Computed values

BN in F-43m, Fe on B's site, charge -1, spin 2, about D2d symmetry, nucleus: B with 4 N at 1.56 to 1.57 Å, 3.61 Å from the atom with the most spin, mean of 6 alike | r2SCAN on HSE06 geometries (remark: in a test radical the isotropic part was over 25% off the all-electron value) | isotropic component of the boron-11 hyperfine interaction: -0.09 MHz | ¹¹B anisotropic hyperfine constant b (A∥ = a + 2b): 0.52 MHz